Relaxed structures from a DFT study of these cases:
- interstitial N in LiAl (Fd-3m)
- interstitial N next to a vacancy of Li in LiAl (Fd-3m)
- the rearranged defect that replaces one Al with N in LiAl (Fd-3m)

They can include metastable forms and reference structures, such as a clean host or a free molecule. Learned potentials proposed many of the starting structures, and made any amorphous part.

A periodic cell (Al128Li128N), relaxed in r2SCAN:
257
Lattice="0 12.6885 12.6885 12.6885 0 12.6885 12.6885 12.6885 0" pbc="T T T"
Li 9.507 9.514 0.016
Li 3.096 3.092 0.091
Li 6.277 6.251 0.076
Li 1.677 1.666 1.51
Li 4.572 4.299 1.646
Li 7.906 7.903 1.595
Li 11.113 11.114 1.601
N 3.501 2.379 1.915
Li 3.232 0.459 2.986
Al 6.308 6.275 3.134
Li 3.195 6.29 3.177
Li 6.348 9.516 3.175
Al 9.519 9.509 3.168
Al 12.72 12.736 3.154
Li 12.667 15.845 3.215
Al 2.915 3.288 3.371
Li 7.96 4.773 4.748
Li 4.77 7.899 4.737
Al 7.926 7.895 4.731
Li 11.139 7.948 4.744
Al 11.125 11.108 4.731
Li 14.351 11.196 4.691
Al 4.763 4.709 4.763
Li 1.408 4.89 4.786
Li 7.936 11.104 4.751
Li 11.111 14.265 4.785
Li 4.768 1.642 4.87
Al 14.203 14.274 4.881
Al 3.171 6.317 6.319
Li 6.342 6.312 6.326
Al 9.543 6.342 6.331
Al 6.353 9.492 6.32
Li 9.526 9.501 6.307
Al 12.726 9.538 6.321
Li 6.345 12.682 6.348
Al 9.532 12.676 6.338
Li 15.802 15.903 6.345
Al 6.385 3.188 6.365
Li 9.534 3.174 6.359
Li 12.67 12.649 6.388
Al 15.857 12.697 6.384
Li 19.023 12.674 6.374
Li 9.511 15.869 6.356
Al 12.644 15.887 6.383
Li 7.945 1.584 7.948
Li 4.755 4.754 7.921
Al 7.955 4.763 7.939
Li 11.119 4.757 7.939
Li 1.583 7.905 7.901
Al 4.748 7.896 7.886
Li 7.946 7.903 7.898
Al 11.127 7.935 7.912
Li 14.29 7.933 7.921
Li 4.76 11.068 7.909
Al 7.945 11.081 7.907
Li 11.113 11.064 7.928
Li 7.942 14.267 7.925
Al 11.091 14.286 7.934
Li 14.248 14.284 7.927
Al 17.447 14.299 7.933
Al 14.249 17.474 7.938
Al 14.293 11.089 7.956
Li 17.43 11.09 7.968
Li 11.073 17.465 7.954
Li 6.356 3.18 9.516
Al 9.531 3.174 9.53
Li 3.173 6.349 9.509
Al 6.345 6.342 9.503
Li 9.539 6.35 9.515
Al 12.699 6.349 9.521
Li 0.004 9.506 9.509
Al 3.178 9.455 9.452
Li 6.356 9.459 9.453
Al 9.528 9.49 9.492
Li 12.717 9.488 9.534
Li 3.193 12.674 9.504
Al 6.354 12.66 9.483
Li 9.54 12.67 9.486
Al 12.685 12.684 9.511
Li 15.863 12.705 9.516
Al 19.024 12.699 9.526
Li 22.214 12.689 9.533
Al 9.52 15.849 9.505
Li 6.371 15.87 9.525
Li 12.677 15.867 9.513
Al 15.849 15.869 9.514
Al 12.675 19.053 9.524
Al 15.86 9.491 9.552
Li 19.018 9.499 9.553
Al 4.754 11.005 10.992
Li 1.616 11.054 11.041
Li 7.956 11.055 11.032
Li 11.12 1.588 11.125
Li 7.936 4.765 11.098
Al 11.117 4.761 11.108
Li 14.28 4.771 11.134
Li 4.761 7.93 11.087
Al 7.934 7.926 11.095
Li 11.095 7.94 11.107
Al 14.291 7.889 11.14
Al 11.11 11.082 11.089
Li 14.277 11.105 11.104
Al 17.44 11.104 11.113
Li 20.609 11.108 11.115
Al 7.969 14.248 11.058
Li 4.801 14.29 11.081
Li 11.099 14.269 11.09
Al 14.269 14.275 11.101
Li 17.443 14.287 11.105
Al 20.622 14.278 11.11
Al 17.447 17.447 11.097
Li 7.975 17.486 11.084
Al 11.097 17.452 11.099
Li 14.269 17.456 11.097
Li 11.12 20.647 11.131
Al 14.279 20.626 11.106
Li 17.431 7.891 11.166
Al 3.261 12.583 12.55
Li 6.372 12.557 12.511
Al 6.467 15.861 12.617
Li 9.524 3.181 12.691
Al 12.69 3.194 12.711
Li 6.345 6.345 12.685
Al 9.513 6.351 12.69
Li 12.627 6.393 12.719
Li 3.193 9.532 12.681
Al 6.342 9.522 12.67
Li 9.487 9.542 12.685
Al 12.692 9.51 12.693
Li 15.854 9.513 12.705
Al 19.027 9.52 12.705
Li 0.032 12.675 12.694
Al 9.524 12.661 12.663
Li 12.683 12.68 12.683
Al 15.858 12.691 12.693
Li 19.03 12.691 12.695
Al 22.208 12.687 12.695
Li 9.513 15.851 12.661
Al 12.687 15.86 12.683
Li 15.858 15.863 12.685
Al 19.035 15.867 12.689
Al 9.542 19.046 12.707
Li 12.69 19.03 12.691
Al 15.867 19.032 12.685
Al 12.726 22.246 12.705
Al 15.87 6.287 12.775
Al 4.957 14.159 14.017
Li 7.931 14.232 14.216
Li 11.09 4.772 14.296
Li 7.913 7.949 14.27
Li 14.267 7.915 14.296
Al 17.441 7.935 14.292
Al 11.038 7.991 14.28
Al 7.905 11.129 14.273
Li 11.095 11.097 14.275
Al 14.271 11.103 14.281
Li 17.441 11.101 14.284
Al 20.621 11.106 14.282
Li 4.763 11.157 14.298
Al 11.101 14.266 14.263
Li 14.271 14.272 14.272
Al 17.447 14.278 14.275
Li 20.622 14.278 14.273
Al 23.794 14.283 14.268
Al 7.97 17.438 14.271
Li 11.103 17.43 14.277
Al 14.279 17.444 14.272
Li 17.449 17.446 14.276
Al 20.619 17.449 14.279
Al 11.138 20.645 14.274
Li 14.291 20.622 14.268
Al 17.456 20.62 14.269
Al 14.361 23.848 14.284
Al 14.136 4.864 14.364
Li 9.554 19.045 15.844
Li 12.752 22.245 15.845
Li 9.495 6.378 15.863
Al 12.578 6.442 15.856
Li 6.323 9.548 15.873
Li 12.673 9.517 15.863
Al 15.855 9.515 15.87
Al 9.472 9.551 15.85
Al 6.349 12.738 15.865
Li 9.507 12.693 15.857
Al 12.683 12.688 15.861
Li 15.862 12.689 15.863
Al 19.032 12.692 15.863
Li 22.213 12.701 15.859
Li 6.456 15.805 15.871
Al 9.52 15.836 15.861
Li 12.691 15.848 15.857
Al 15.861 15.857 15.861
Li 19.038 15.859 15.864
Al 22.203 15.858 15.869
Al 12.699 19.031 15.854
Li 15.87 19.034 15.855
Al 19.032 19.037 15.862
Al 15.878 22.2 15.855
Al 14.256 7.924 17.444
Li 7.912 11.135 17.444
Al 11.089 11.104 17.448
Li 14.271 11.102 17.448
Al 17.448 11.099 17.446
Al 14.275 14.268 17.449
Al 11.112 17.436 17.438
Li 14.281 17.445 17.444
Al 17.449 17.443 17.446
Li 20.622 17.453 17.447
Al 14.291 20.615 17.441
Al 17.408 23.86 17.41
Li 11.039 7.988 17.458
Al 7.951 14.258 17.488
Li 11.102 14.267 17.458
Li 17.45 14.276 17.452
Al 20.622 14.271 17.453
Al 23.757 17.475 17.457
Li 17.45 20.619 17.451
Al 20.595 20.643 17.455
Al 12.681 9.52 19.036
Li 15.857 9.498 19.016
Li 12.684 12.682 19.038
Al 15.865 12.686 19.033
Al 12.696 15.857 19.036
Li 15.859 15.857 19.036
Al 19.039 15.864 19.036
Li 12.701 19.027 19.023
Al 15.868 19.029 19.035
Li 19.025 19.031 19.038
Al 22.182 19.054 19.048
Li 15.869 22.233 19.009
Al 19.006 22.24 19.028
Li 22.172 22.232 19.048
Al 9.525 12.683 19.058
Li 25.306 19.08 19.059
Li 11.101 11.097 20.642
Al 14.277 11.096 20.615
Al 11.116 14.273 20.634
Li 14.277 14.265 20.627
Al 17.455 14.278 20.617
Al 14.281 17.448 20.622
Li 17.445 17.434 20.627
Al 20.613 17.459 20.635
Al 17.443 20.626 20.621
Li 20.581 20.634 20.628
Al 23.767 20.645 20.63
Al 20.606 23.793 20.645
Al 12.694 12.686 22.219
Li 12.711 15.859 22.222
Al 15.854 15.852 22.208
Li 15.876 19.021 22.215
Al 19.006 19.027 22.227
Li 22.203 19.072 22.215
Al 22.186 22.2 22.229
Al 14.297 14.253 23.793
Al 17.428 17.399 23.822
Al 20.595 20.597 23.829
Al 23.795 23.786 23.801

A periodic cell (Al128Li128N), relaxed in r2SCAN:
257
Lattice="0 12.6885 12.6885 12.6885 0 12.6885 12.6885 12.6885 0" pbc="T T T"
Li 0.067 0.033 0.045
Li 6.312 6.278 0.045
Li 9.514 9.519 0.016
Li 1.898 1.715 1.565
Li 4.629 4.446 1.565
Li 7.913 7.908 1.598
Li 11.124 11.12 1.598
N 3.638 2.706 1.811
Al 6.304 6.286 3.141
Al 12.747 12.729 3.141
Li 3.2 6.321 3.194
Li 6.342 9.512 3.173
Al 9.521 9.512 3.168
Li 9.52 12.691 3.173
Li 12.712 15.833 3.194
Al 2.996 3.348 3.372
Li 7.919 4.745 4.743
Al 7.926 7.899 4.731
Li 11.111 7.922 4.742
Al 11.134 11.106 4.731
Li 14.288 11.113 4.743
Al 4.77 4.757 4.818
Li 1.427 4.918 4.759
Li 4.772 7.906 4.756
Li 7.931 11.102 4.751
Li 11.126 14.26 4.756
Al 14.276 14.263 4.818
Li 4.726 1.619 4.89
Li 3.116 3.228 6.345
Al 3.16 6.345 6.344
Al 9.523 6.329 6.332
Al 6.355 9.494 6.328
Li 9.527 9.506 6.306
Al 12.704 9.51 6.332
Li 6.345 12.688 6.348
Al 9.538 12.677 6.328
Al 12.687 15.872 6.344
Al 6.371 3.181 6.379
Li 9.52 3.17 6.352
Li 6.362 6.336 6.36
Li 15.863 9.513 6.352
Li 12.697 12.671 6.36
Al 15.852 12.661 6.379
Li 19.032 12.689 6.385
Li 4.754 4.766 7.923
Li 11.112 4.751 7.935
Li 1.578 7.928 7.922
Al 4.746 7.917 7.906
Li 7.958 7.912 7.915
Al 11.107 7.925 7.916
Li 14.282 7.921 7.935
Li 4.764 11.076 7.914
Al 7.946 11.086 7.906
Li 11.12 11.075 7.915
Li 7.957 14.269 7.914
Al 11.116 14.287 7.906
Li 14.267 14.279 7.923
Al 17.432 14.289 7.936
Li 11.105 17.455 7.922
Al 14.248 17.473 7.936
Li 7.95 1.591 7.963
Al 7.953 4.753 7.951
Al 14.279 11.08 7.951
Li 17.441 11.083 7.963
Li 6.345 3.174 9.518
Al 9.539 3.175 9.545
Al 6.346 6.346 9.507
Li 9.543 6.333 9.53
Al 12.683 6.349 9.521
Li 3.171 6.35 9.509
Al 3.18 9.482 9.476
Li 6.361 9.474 9.468
Al 9.53 9.503 9.497
Li 12.7 9.49 9.53
Al 15.858 9.494 9.545
Li 19.028 9.5 9.546
Li 3.18 12.662 9.511
Al 6.36 12.673 9.48
Li 9.559 12.672 9.468
Al 12.687 12.686 9.507
Li 15.859 12.688 9.518
Al 19.023 12.699 9.528
Li 22.221 12.694 9.546
Li 6.37 15.853 9.511
Al 9.55 15.853 9.476
Li 12.683 15.862 9.509
Al 15.849 15.872 9.515
Al 12.672 19.049 9.521
Al 4.773 11.03 11.022
Li 7.954 11.079 11.036
Al 8.003 14.26 11.022
Li 11.132 1.594 11.147
Li 7.931 4.761 11.103
Al 11.132 4.752 11.129
Li 14.245 4.788 11.122
Li 4.762 7.931 11.087
Al 7.941 7.925 11.095
Li 11.087 7.946 11.113
Al 14.281 7.9 11.129
Li 17.439 7.901 11.147
Li 1.58 11.054 11.062
Al 11.108 11.091 11.095
Li 14.272 11.102 11.103
Al 17.443 11.1 11.113
Li 20.612 11.11 11.117
Li 4.763 14.27 11.076
Li 11.102 14.27 11.087
Al 14.272 14.274 11.099
Li 17.437 14.284 11.105
Al 20.621 14.279 11.113
Al 11.099 17.446 11.102
Al 17.447 17.45 11.099
Li 7.979 17.453 11.062
Li 14.266 17.455 11.098
Li 11.099 20.623 11.13
Al 14.275 20.622 11.102
Li 6.394 12.639 12.519
Al 3.225 12.564 12.578
Al 6.468 15.808 12.578
Li 9.524 3.179 12.699
Al 12.721 3.177 12.745
Li 15.808 3.225 12.699
Li 6.348 6.347 12.685
Al 9.517 6.346 12.694
Al 15.856 6.312 12.745
Li 12.625 6.408 12.732
Li 3.189 9.524 12.666
Al 6.356 9.516 12.667
Al 12.686 9.516 12.694
Li 15.853 9.509 12.699
Al 19.032 9.515 12.701
Li 9.475 9.558 12.686
Al 9.517 12.677 12.667
Li 12.686 12.685 12.685
Al 15.857 12.689 12.692
Li 19.03 12.692 12.695
Al 22.206 12.689 12.701
Li 9.509 15.844 12.666
Al 12.689 15.857 12.685
Li 15.857 15.864 12.685
Al 19.033 15.864 12.692
Al 9.513 19.02 12.705
Li 12.691 19.03 12.694
Al 15.864 19.033 12.685
Al 12.701 22.208 12.705
Al 4.874 14.159 14.034
Li 4.789 11.124 14.248
Li 7.908 14.244 14.248
Li 11.104 4.765 14.298
Li 7.923 7.943 14.272
Li 14.268 7.928 14.298
Al 17.441 7.931 14.281
Al 11.026 8.007 14.28
Al 7.885 11.148 14.273
Li 11.09 11.11 14.272
Al 14.271 11.103 14.28
Li 17.443 11.1 14.279
Al 20.618 11.103 14.282
Al 11.098 14.267 14.267
Li 14.274 14.272 14.275
Al 17.444 14.277 14.276
Li 20.622 14.279 14.279
Al 23.79 14.281 14.281
Al 7.927 17.399 14.27
Li 11.099 17.426 14.275
Al 14.278 17.443 14.273
Li 17.449 17.447 14.275
Al 20.618 17.45 14.28
Al 11.107 20.614 14.274
Li 14.295 20.622 14.275
Al 17.454 20.623 14.267
Al 14.322 23.795 14.27
Al 14.15 4.883 14.371
Al 12.573 6.46 15.846
Li 3.239 12.729 15.849
Li 6.304 15.794 15.849
Li 9.517 19.008 15.842
Li 12.714 22.204 15.842
Li 9.505 6.369 15.862
Li 6.334 9.533 15.864
Li 12.664 9.528 15.862
Al 15.86 9.517 15.869
Al 9.463 9.57 15.851
Al 6.296 12.737 15.875
Li 9.5 12.699 15.864
Al 12.683 12.69 15.862
Li 15.863 12.686 15.864
Al 19.031 12.691 15.862
Al 9.511 15.838 15.861
Li 12.69 15.849 15.858
Al 15.862 15.86 15.862
Li 19.035 15.859 15.864
Al 22.204 15.861 15.869
Al 12.694 19.027 15.854
Li 15.872 19.031 15.858
Al 19.032 19.038 15.862
Al 15.883 22.21 15.861
Al 14.252 7.94 17.445
Li 7.892 11.141 17.446
Li 14.27 11.101 17.447
Al 17.45 11.099 17.45
Al 14.276 14.27 17.449
Al 20.622 14.271 17.45
Al 11.107 17.433 17.441
Li 14.277 17.444 17.446
Al 17.451 17.445 17.449
Li 20.62 17.452 17.447
Al 23.781 17.469 17.445
Al 14.288 20.614 17.441
Li 11.035 7.998 17.454
Al 11.085 11.114 17.452
Al 7.922 14.273 17.468
Li 11.098 14.27 17.455
Li 17.447 14.275 17.453
Li 17.451 20.623 17.455
Al 20.607 20.636 17.452
Al 17.448 23.799 17.468
Al 12.676 9.526 19.039
Li 15.854 9.507 19.025
Al 9.51 12.693 19.05
Li 12.686 12.689 19.038
Al 15.861 12.684 19.034
Al 12.693 15.855 19.036
Li 15.859 15.862 19.037
Al 19.038 15.86 19.034
Li 22.214 15.867 19.025
Li 12.693 19.028 19.025
Al 15.866 19.029 19.036
Li 19.032 19.035 19.038
Al 22.195 19.045 19.039
Al 19.028 22.211 19.05
Li 22.171 22.239 19.047
Li 25.318 19.091 19.051
Li 11.099 11.113 20.637
Al 14.269 11.1 20.622
Al 11.108 14.275 20.632
Li 14.282 14.27 20.628
Al 17.445 14.276 20.618
Al 14.272 17.449 20.623
Li 17.451 17.439 20.628
Al 20.621 17.452 20.622
Al 17.446 20.613 20.632
Li 20.608 20.622 20.637
Al 23.766 20.644 20.628
Al 20.612 23.798 20.65
Al 12.695 12.699 22.222
Li 12.705 15.851 22.221
Al 15.856 15.866 22.209
Li 15.87 19.016 22.221
Al 19.023 19.026 22.222
Li 22.212 19.048 22.205
Al 22.199 22.21 22.231
Li 25.362 22.197 22.205
Al 14.307 14.263 23.803
Al 17.458 17.414 23.803
Al 20.61 20.602 23.817
Al 23.807 23.799 23.817

A periodic cell (Al128Li128N), relaxed in r2SCAN:
257
Lattice="0 12.6885 12.6885 12.6885 0 12.6885 12.6885 12.6885 0" pbc="T T T"
Li 0.147 0.147 0.052
Li 3.025 3.025 0.052
Li 4.729 4.729 1.558
Li 7.93 7.93 1.574
Li 11.131 11.131 1.558
Li 1.586 1.586 1.863
Al 3.204 3.204 3.225
Li 6.34 3.192 3.181
Li 3.192 6.34 3.181
Al 6.337 6.337 3.158
Al 9.523 9.523 3.158
Li 12.669 9.52 3.181
Li 9.52 12.669 3.181
Al 12.657 12.657 3.225
Li 15.885 12.664 3.229
Li 12.664 15.885 3.229
Al 7.93 7.93 4.741
Li 4.784 1.588 4.78
Li 1.588 4.784 4.78
Al 4.773 4.773 4.791
Li 7.925 4.771 4.755
Li 4.771 7.925 4.755
Li 11.089 7.935 4.755
Li 7.935 11.089 4.755
Al 11.087 11.087 4.791
Li 14.273 11.077 4.78
Li 11.077 14.273 4.78
Al 14.275 14.275 4.784
Li 9.496 3.175 6.328
Al 9.505 6.356 6.343
Li 12.685 6.365 6.328
Li 3.175 9.496 6.328
Al 6.356 9.505 6.343
Li 6.365 12.685 6.328
Li 3.178 3.178 6.35
Al 6.361 3.177 6.359
Al 3.177 6.361 6.359
Li 6.359 6.359 6.363
Li 9.501 9.501 6.363
Al 12.684 9.5 6.359
Al 9.5 12.684 6.359
Li 12.682 12.682 6.35
Al 15.864 12.685 6.352
Al 12.685 15.864 6.352
Li 7.946 1.587 7.941
Li 4.764 4.764 7.933
Al 7.943 4.767 7.945
Li 11.083 4.778 7.898
Li 1.587 7.946 7.941
Al 4.767 7.943 7.945
Al 11.094 7.918 7.945
Li 14.274 7.914 7.941
Li 4.778 11.083 7.898
Al 7.918 11.094 7.945
Li 11.096 11.096 7.933
Al 14.274 11.097 7.934
Li 17.452 11.097 7.93
Li 7.914 14.274 7.941
Al 11.097 14.274 7.934
Li 14.275 14.275 7.928
Al 17.452 14.275 7.934
Li 11.097 17.452 7.93
Al 14.275 17.452 7.934
Li 7.93 7.93 7.976
Li 6.346 3.174 9.518
Al 9.536 3.185 9.522
Li 3.174 6.346 9.518
Al 6.345 6.345 9.53
Al 12.676 6.325 9.522
Al 3.185 9.536 9.522
Al 9.516 9.516 9.53
Li 12.687 9.514 9.518
Al 15.863 9.513 9.516
Li 19.032 9.517 9.526
Al 6.325 12.676 9.522
Li 9.514 12.687 9.518
Al 12.687 12.687 9.516
Li 15.862 12.687 9.514
Al 19.036 12.686 9.516
Al 9.513 15.863 9.516
Li 12.687 15.862 9.514
Al 15.862 15.862 9.516
Li 9.517 19.032 9.526
Al 12.686 19.036 9.516
Li 9.553 6.308 9.572
Li 6.308 9.553 9.572
Li 11.117 1.616 11.062
Li 14.245 4.743 11.062
Li 7.923 4.754 11.111
Li 4.754 7.923 11.111
Al 7.93 7.93 11.117
Li 11.106 7.937 11.111
Al 14.274 7.927 11.095
Li 17.437 7.927 11.113
Li 1.616 11.117 11.062
Li 7.937 11.106 11.111
Al 11.105 11.105 11.108
Li 14.275 11.102 11.1
Al 17.446 11.103 11.107
Li 20.623 11.112 11.113
Li 4.743 14.245 11.062
Al 7.927 14.274 11.095
Li 11.102 14.275 11.1
Al 14.275 14.275 11.101
Li 17.447 14.274 11.1
Al 20.622 14.275 11.095
Li 7.927 17.437 11.113
Al 11.103 17.446 11.107
Li 14.274 17.447 11.1
Al 17.444 17.444 11.108
Li 11.112 20.623 11.113
Al 14.275 20.622 11.095
Al 11.191 4.67 11.167
Al 4.67 11.191 11.167
Al 9.545 6.315 12.686
Al 15.843 6.334 12.687
Li 12.707 6.35 12.69
Al 6.315 9.545 12.686
Li 9.519 9.519 12.695
Al 12.697 9.515 12.69
Li 15.852 9.512 12.688
Al 19.033 9.516 12.688
Li 6.35 12.707 12.69
Al 9.515 12.697 12.69
Li 12.692 12.692 12.689
Al 15.859 12.69 12.688
Li 19.037 12.697 12.688
Al 22.215 12.706 12.687
Al 6.334 15.843 12.687
Li 22.199 15.842 12.69
Li 9.512 15.852 12.688
Al 12.69 15.859 12.688
Li 15.857 15.857 12.689
Al 19.034 15.852 12.69
Al 9.516 19.033 12.688
Li 12.697 19.037 12.688
Al 15.852 19.034 12.69
Li 19.031 19.031 12.695
Al 12.706 22.215 12.687
Li 15.842 22.199 12.69
Al 12.898 2.963 12.772
Al 2.963 12.898 12.772
Li 11.189 4.671 14.207
Li 4.671 11.189 14.207
Al 14.272 4.775 14.309
Li 7.93 7.93 14.257
Al 11.105 7.926 14.266
Li 14.279 7.914 14.287
Al 17.443 7.926 14.262
Al 7.926 11.105 14.266
Li 11.106 11.106 14.269
Al 14.276 11.103 14.278
Li 17.446 11.104 14.269
Al 20.624 11.106 14.262
Al 4.775 14.272 14.309
Li 7.914 14.279 14.287
Al 11.103 14.276 14.278
Li 14.275 14.275 14.281
Al 17.446 14.273 14.278
Li 20.635 14.27 14.287
Al 23.774 14.277 14.309
Al 7.926 17.443 14.262
Li 11.104 17.446 14.269
Al 14.273 17.446 14.278
Li 17.443 17.443 14.269
Al 20.623 17.444 14.266
Al 11.106 20.624 14.262
Li 14.27 20.635 14.287
Al 17.444 20.623 14.266
Al 14.277 23.774 14.309
Li 9.541 6.32 15.823
Li 6.32 9.541 15.823
Al 9.516 9.516 15.842
Li 19.033 9.516 15.841
Li 9.516 19.033 15.841
Al 19.033 19.033 15.842
Al 12.678 6.338 15.861
Li 12.686 9.509 15.858
Al 15.864 9.51 15.858
Al 6.338 12.678 15.861
Li 9.509 12.686 15.858
Al 12.687 12.687 15.863
Li 15.863 12.686 15.865
Al 19.039 12.685 15.858
Al 9.51 15.864 15.858
Li 12.686 15.863 15.865
Al 15.862 15.862 15.863
Li 19.04 15.863 15.858
Al 22.211 15.871 15.861
Al 12.685 19.039 15.858
Li 15.863 19.04 15.858
Al 15.871 22.211 15.861
Li 11.093 7.923 17.434
Al 14.271 7.922 17.439
Li 7.923 11.093 17.434
Al 11.095 11.095 17.439
Li 14.274 11.092 17.444
Al 17.454 11.095 17.443
Al 7.922 14.271 17.439
Li 11.092 14.274 17.444
Al 14.275 14.275 17.445
Li 17.457 14.275 17.444
Al 20.628 14.278 17.439
Al 11.095 17.454 17.443
Li 14.275 17.457 17.444
Al 17.454 17.454 17.439
Li 20.626 17.456 17.434
Al 14.278 20.628 17.439
Li 17.456 20.626 17.434
Al 20.619 20.619 17.422
Al 23.78 17.457 17.465
Al 17.457 23.78 17.465
Li 12.685 6.36 19.042
Al 12.688 9.501 19.016
Li 6.36 12.685 19.042
Al 9.501 12.688 19.016
Li 12.679 12.679 19.024
Al 15.868 12.681 19.021
Al 12.681 15.868 19.021
Li 15.87 15.87 19.024
Al 19.048 15.861 19.016
Li 22.189 15.864 19.042
Al 15.861 19.048 19.016
Li 19.045 19.045 19.023
Al 22.195 19.043 19.037
Li 15.864 22.189 19.042
Al 19.043 22.195 19.037
Li 22.193 22.193 19.023
Li 11.091 11.091 20.591
Al 14.268 11.075 20.585
Al 11.075 14.268 20.585
Li 14.275 14.275 20.57
Al 17.474 14.281 20.585
Al 14.281 17.474 20.585
Li 17.458 17.458 20.591
Al 20.613 17.453 20.623
Al 17.453 20.613 20.623
Li 20.619 20.619 20.647
Al 23.785 20.625 20.623
Al 20.625 23.785 20.623
Li 15.899 12.65 22.106
Al 12.672 12.672 22.139
Li 12.65 15.899 22.106
Al 15.877 15.877 22.139
Li 12.679 9.527 22.205
Li 9.527 12.679 22.205
Li 19.022 15.87 22.205
Li 15.87 19.022 22.205
Al 19.021 19.021 22.223
Al 22.217 22.217 22.223
Al 14.275 14.275 23.469
Al 17.414 17.414 23.808
Al 20.619 20.619 23.793
Al 23.823 23.823 23.808
N 14.275 14.275 25.335
Li 19.021 19.021 25.366
Li 22.217 22.217 25.366
